First-principles data

r2SCAN gives a Li atom occupying an Al lattice site (LiAl) in cubic Al1 Ga3 P4 (space group P4̄3m, No. 215) (chemically ordered alloy) (remark: the spin is unsure) a number of unpaired electrons per defect of charge +4 of 0.0, a number of unpaired electrons per defect of charge 0 of 2, a number of unpaired electrons per defect of charge -1 of 1 and a number of unpaired electrons per defect of charge -2 of 0.0.